{"compound": "thermal ALD of ruthenium on Ru(0001) with RuCp(CO)2Et as the precursor and N2O as the co-reactant", "system": "doses: 10 Pa for 2 s then 100 Pa for 10 s, with 5 s purges", "method": "a mean-field microkinetic model on RPBE//rev-vdW-DF2 (worse than guessing on published processes)", "remark": "this model missed its lab check; the model has no sink for the precursor's carbon, so any that stays limits growth; no sign that the precursor is stable", "upper bound of the ALD temperature window, 50–400 °C scan [°C]": 400}